First-principles data

Task: estimate the r2SCAN+rVV10 result for wurtzite AlN with Dy on 4.17% of the cation sites (stress-free, one quasi-random Al46Dy2N48 cell) (remark: not checked against measurements).
Answer: lattice constant a 3.133 Å and lattice constant c 5.005 Å

Task: estimate the r2SCAN+rVV10 result for NaCl-type Ga0.75Sc0.25N with Y substituting 2.08% of the cations (fully relaxed Ga35Sc12YN48 supercell, one special quasi-random structure) (remark: not checked against measurements).
Answer: lattice constant a 4.307 Å

Task: estimate the r2SCAN+rVV10 result for an anatase cell of 12 TiO2 units in which zinc replaces 1 of the titanium atoms and 1 oxygen atom is missing (lowest-energy arrangement identified, unstressed, Cm, a ≤ b in the ideal anatase setting) (remark: not checked against measurements).
Answer: lattice constant a 3.726 Å, lattice constant b 3.805 Å, lattice constant c 9.807 Å, volume per formula unit 34.76 Å³ and largest deviation of a cell angle from 90° 0.6 degrees

Task: estimate the r2SCAN result for orthorhombic YGe3 in No. 63 (with b the longest axis and c the shortest).
Answer: lattice constant a 4.016 Å, lattice constant b 21.108 Å and lattice constant c 3.901 Å

Q: What does r2SCAN give for the fcc-Cu0.917In0.083 random alloy?
A: The lattice constant a is 3.660 Å, the mean Cu-Cu bond length is 2.574 Å, the mean Cu-In bond length is 2.664 Å and the mean In-In bond length is 2.860 Å.

Task: estimate the RPBE result for L12 trinickel silicide.
Answer: lattice constant a 3.534 Å
Experimentally, it has a = 3.504 Å (Cu3Au type).

Q: What does r2SCAN give for NaCl-type GaN with Y substituting 8.33% of the cations (fully relaxed Ga44Y4N48 supercell, one special quasi-random structure) (remark: not checked against measurements)?
A: The lattice constant a is 4.292 Å.

Q: What does LDA give for B1 MgO (biaxially strained (001) film, ε = -2%, space group I4/mmm, pseudo-cubic frame with a ≤ b) (remark: not checked against measurements)?
A: The lattice constant a is 4.078 Å, the lattice constant b is 4.078 Å, the lattice constant c is 4.213 Å and the volume per formula unit is 17.52 Å³.

Task: estimate the PBEsol result for perovskite-phase BaTiO3 with 2 tantalum substituted for titanium and 1 barium vacancy for every 8 formula units (most favorable arrangement found, cell and ions relaxed, space group Cm (No. 8), referred to pseudo-cubic axes a ≤ b ≤ c) (remark: not checked against measurements).
Answer: lattice constant a 3.985 Å, lattice constant b 3.985 Å, lattice constant c 4.011 Å, volume per formula unit 63.69 Å³, mean bond angle at the anions that join octahedra 173.5 degrees and largest deviation of a cell angle from 90° 0.2 degrees

Q: What does r2SCAN+rVV10 give for Y-doped wurtzite Al0.67Sc0.33N with Y on 2.08% of cation sites (fully relaxed Al31Sc16YN48 supercell, one special quasi-random structure) (remark: not checked against measurements)?
A: The lattice constant a is 3.277 Å and the lattice constant c is 5.001 Å.

Q: What does r2SCAN give for layered hexagonal Al0.67Sc0.33N doped with 16.7 cat% La, held flat (fully relaxed Al24Sc16La8N48 supercell, one special quasi-random structure) (remark: not checked against measurements)?
A: The lattice constant a is 3.621 Å and the lattice constant c is 4.524 Å.

Task: estimate the PBEsol result for hafnium-doped rocksalt GaN, dopant site fraction 6.25%, compensating cation-vacancy site fraction 2.08% (fully relaxed Ga44Hf3N48 supercell, one special quasi-random structure) (remark: not checked against measurements).
Answer: lattice constant a 4.247 Å

Q: What does r2SCAN+rVV10 give for a 180° ferroelectric domain wall lying in the (11-20) plane of wurtzite Ga0.567Sc0.433N (armchair inversion domain boundary, single random configuration of 240 sites)?
A: The lattice constant a (of a single domain) is 3.346 Å and the lattice constant c (of a single domain) is 5.152 Å.

Task: estimate the r2SCAN result for Be-doped rocksalt Al0.67Sc0.33N with 6.25% cation substitution and charge-compensating vacancies on 2.08% of the nitrogen sites (fully relaxed Al29Sc16Be3N47 supercell, one special quasi-random structure) (remark: not checked against measurements).
Answer: lattice constant a 4.222 Å

Task: estimate the r2SCAN result for polar o-Hf0.5Zr0.5O2 with 18.8% of the cations replaced by Lu and 4.69% of the O sites left vacant as compensation (fully relaxed Hf13Zr13Lu6O61 supercell, one special quasi-random structure) (remark: not checked against measurements; the polar phase is strongly distorted).
Answer: lattice constant a 5.252 Å, lattice constant b 5.091 Å and lattice constant c 5.132 Å

Q: What does LDA give for layered hexagonal Al0.67Sc0.33N doped with 33.3 cat% Ga, held flat (fully relaxed Sc16Al16Ga16N48 supercell, one special quasi-random structure)?
A: The lattice constant a is 3.417 Å and the lattice constant c is 4.353 Å.